DFT results

| crystal | space group | system | functional | remark | A_iso(¹⁷⁷Hf) [MHz] | ¹⁷⁷Hf dipolar HFC A_dip (A∥ = A_iso + 2A_dip) [MHz] |
|---|---|---|---|---|---|---|
| monoclinic HfO2 | P21/c | F on O's site next to La on Hf's site, charge -1, spin 1/2, on the O site with 3 Hf at a mean 2.08 Å, about C1 symmetry, nucleus: Hf with 7 O at 2.04 to 2.25 Å, 5.62 Å from the atom with the most spin | PBEsol on HSE06 geometries | hardly checked against measurements for such a metal; this charge is never the stable one; the orbital term is left out, and may be large; the isotropic part lacks core polarization | 17.6 | -0.53 |